Calculated properties

PBE run on GaBP2 in R3m, no. 160 finished: electron effective mass = 0.32 m_0
PBEsol run on Li8HfO6 in R-3, no. 148 (remark: doubtful) finished: electron effective mass = 1.49 m_0
TASK run on ZnCdSn2O6 in R3 finished: electron effective mass = 0.25 m_0
r2SCAN run on NaGaTe2 in I-42d, on the lattice of AgGaTe2 (remark: doubtful) finished: electron effective mass = 0.65 m_0
LAK run on InTaCl8 in P2, no. 3 (remark: doubtful) finished: electron effective mass = 2.43 m_0
PBE run on Sr3Ti2HfO9 in P4/mmm, no. 123, +2.25% biaxial strain in the (001) plane finished: electron effective mass = 0.69 m_0
PBE run on Ga2AlAs3 in Cm, no. 8 finished: electron effective mass = 0.04 m_0
r2SCAN run on Mg3ZnS4 in C2/m, +1.2% biaxial strain in the (010) plane finished: electron effective mass = 0.36 m_0
r2SCAN run on ordered CdS0.8Se0.2 in Cm, no. 8, +2% biaxial strain in the (010) plane finished: electron effective mass = 0.13 m_0
GFN1-xTB (tight binding) run on ordered W0.5Mo0.5S1.75Se0.25 in P3m1, no. 156, +1% biaxial strain in the (0001) plane (remark: doubtful: it relaxed to a cell whose proportions differ from the given one's by over 8%) finished: electron effective mass = 0.82 m_0
GFN1-xTB (tight binding) run on WMoS4 in Pmma, at 4 GPa finished: electron effective mass = 1.00 m_0
PBE+D4 run on Cd6S3Se2Te in Cm, no. 8 finished: electron effective mass = 0.08 m_0